Simulation summary

DFT (PBE) predicts that a film with its surfaces parallel to the (110) planes of AlP (aluminum monophosphide) (about 8 Å thick, with Sb for the outermost P) has an EA of 4.2 eV.
optB88-vdW gives the LaSbTe(101) surface in P4/nmm, tetragonal (7.9 Å film) an EA of 4.9 eV.
DFT (PBE) predicts that the PbSbAsO6(11-20) surface in P312, trigonal (5.2 Å film) has an EA of 4.0 eV.
DFT (PBEsol) predicts that the beta-YPS(110) surface in C2/m, monoclinic (10.7 Å film) has an EA of 2.1 eV.
DFT (PBE) predicts that the zinc-blende copper monochloride(110) surface (13.1 Å film) has an EA of 4.1 eV.
RPBE predicts that the PbCdTe2(11-20) surface in R-3m, rhombohedral (4.5 Å film) has an EA of 3.6 eV.
r²SCAN+rVV10 gives the (110) surface of ZnSnSb2 in I-42d (4.4 Å film) an EA of 4.3 eV.
HSE06 hybrid DFT predicts that the ordered In0.5Ga0.5P(11-20) surface in P3m1, trigonal (8.1 Å film) has an EA of 3.5 eV.